α-GaN, V_N-Li_Ga complex, charge 0, spin 1/2, about Cs symmetry, nucleus: Ga with 4 N at 1.94 to 1.97 Å, 3.08 Å from the atom with the most spin, mean of 2 alike
functional: HSE06 hybrid DFT
remark: this charge is never the stable one; rough, as it's sensitive to the k-mesh; the isotropic part lacks core polarization
A_iso(⁶⁹Ga): 27.2 MHz
dipolar hyperfine coupling T(⁶⁹Ga) (A∥ = A_iso + 2T): 1.52 MHz